Simulation summary

- monoclinic C6H6IP (No. 11), under 1 GPa pressure: HLE16 CBM effective mass 2.31 m0
- tetragonal Sr2Ca2Bi2Se (No. 139): r2SCAN+rVV10 CBM effective mass 0.10 m0